| Compound | Symmetry | Theory | Shear modulus [GPa] | Young's modulus (Y) [GPa] | Poisson's ratio ν | Mass density [g/cm^3] | K [GPa] | Universal anisotropy index (5G_V/G$_{R}$ + K$_{V}$/K$_{R}$ − 6) | experimental value |
|---|---|---|---|---|---|---|---|---|---|
| Pt$_{3}$CoCa$_{2}$Ge$_{4}$ | P-4m2, tetragonal | r²SCAN | 35.7 | 96.9 | 0.36 | 9.24 | 112 | 0.32 | - |
| CrCoKSe$_{3}$ | P2$_{1}$/m, monoclinic | r²SCAN | 18.9 | 46.9 | 0.24 | 4.43 | 28.3 | 1.1 | - |
| PdMo$_{5}$V$_{6}$ | Immm, orthorhombic | r²SCAN | 91.3 | 242 | 0.33 | 8.67 | 233 | 0.58 | - |
| Y2NiGe6 | Amm2 | r²SCAN | 62.6 | 153 | 0.22 | 6.49 | 90.0 | 0.06 | - |
| Al$_{3}$Rh$_{4}$Fe | P4/mmm, tetragonal | r²SCAN | 112 | 287 | 0.28 | 8.59 | 216 | 0.07 | - |
| Cr(C$_{3}$H$_{6}$O)$_{2}$(SCN)$_{2}$ | P-1, triclinic | r2SCAN+rVV10 | 5.5 | 14.4 | 0.31 | 1.56 | 12.2 | 2.6 | - |
| Cu$_{2}$TiP | I4$_{1}$/amd, tetragonal | r²SCAN | 74.9 | 195 | 0.31 | 6.73 | 168 | 0.48 | - |
| ZnSc2S4 | Fd-3m | r²SCAN | 37.1 | 96.8 | 0.30 | 3.26 | 82.3 | 0.28 | - |
| Al$_{5}$CuRhLa | Imm2, orthorhombic | r²SCAN | 58.4 | 146 | 0.25 | 5.10 | 98.8 | 0.17 | - |
| AuZnF$_{6}$ | P2$_{1}$/c, monoclinic | r²SCAN | 20.3 | 50.3 | 0.24 | 5.82 | 30.8 | 4.3 | - |
| Pt$_{2}$MnTe$_{6}$ | C2/m, monoclinic | r2SCAN+rVV10 | 14.9 | 39.4 | 0.32 | 8.23 | 32.9 | 3.4 | - |
| GeVB$_{2}$O$_{6}$ | R-3, rhombohedral | r2SCAN+U | 108 | 270 | 0.25 | 4.46 | 170 | 0.80 | - |
| CrNbSe5 | P21/m | r2SCAN+rVV10 | 24.7 | 62.0 | 0.25 | 5.92 | 38.9 | 1.3 | - |
| InNiTi$_{2}$ | P4/mmm, tetragonal | r²SCAN | 55.1 | 144 | 0.30 | 6.88 | 121 | 0.29 | - |
| Ho$_{2}$ZnS$_{2}$O$_{14}$Te$_{2}$ | P-1, triclinic | r²SCAN | 33.1 | 82.3 | 0.24 | 5.52 | 50.4 | 1.1 | - |
| In$_{5}$Ca | Immm, orthorhombic | r²SCAN | 10.3 | 28.7 | 0.39 | 6.51 | 43.1 | 3.5 | - |
| Tl4SnSe3 | I4/mcm | r2SCAN+rVV10 | 18.5 | 48.0 | 0.30 | 8.77 | 39.5 | 0.26 | Tl4SnSe3 (P4/ncc): density 8.43 g/cm³ (calculated from X-ray cell) |
| NbVAl | Imma | r²SCAN | 87.3 | 220 | 0.26 | 6.04 | 153 | 0.56 | - |
| V$_{2}$CaF$_{12}$ | P-1, triclinic | r2SCAN+rVV10 | 10.3 | 25.9 | 0.26 | 3.10 | 17.5 | 1.9 | - |
| Rh3Sn | Pm-3m | r²SCAN | 72.1 | 195 | 0.35 | 11.8 | 223 | 2.2 | - |
| Ti$_{4}$ScN$_{6}$ | Cmcm, orthorhombic | r²SCAN | 158 | 389 | 0.24 | 4.80 | 242 | 0.23 | - |
| DyFe₂Si₂ | I4/mmm | r²SCAN | 72.6 | 184 | 0.27 | 7.07 | 132 | 0.50 | - |
| AuIrTe4 | P2/m | r2SCAN+rVV10 | 33.1 | 79.5 | 0.20 | 9.38 | 38.4 | 1.3 | - |
| In$_{3}$AuCa$_{4}$ | P4/mmm, tetragonal | r²SCAN | 22.0 | 56.3 | 0.28 | 5.40 | 41.9 | 2.2 | - |